| Compound | System | Functional | Remark | Result |
|---|---|---|---|---|
| adsorbed hydrogen atom on a ruthenium (101̄5) surface already bearing 1.8 acetylacetonate groups per square nanometer | 1.69 nm² cell, acac: acetylacetonate | RPBE//rev-vdW-DF2 | the same calculation in rev-vdW-DF2 missed its lab check on clean surfaces; the clean surface's cell may differ in width | coverage-induced change in adsorption energy from the clean surface (positive if weaker) 0.06 eV |
| a Si dangling bond (backed by three Si) near the interface of Si2N2O on Si(001) | 1.0 Å into the Si from interface 2, total charge 0, reaction: Si• + HF → Si-F + H | HSE06 + transition-state theory with a kT/h prefactor | one path at one site in one model; a route with other bond changes is lower; the released atom ends up bonded, not free; an end point may not be fully relaxed; not checked against measurements | log10 of the ZPE-corrected forward rate constant in s⁻¹ at 125 °C 1.6; log10 of the ZPE-corrected forward rate constant in s⁻¹ at 400 °C 6.5; log10 of the backward rate constant in s⁻¹, including ZPE correction, at 125 °C -4.9; log10 of the backward rate constant in s⁻¹, including ZPE correction, at 400 °C 2.6 |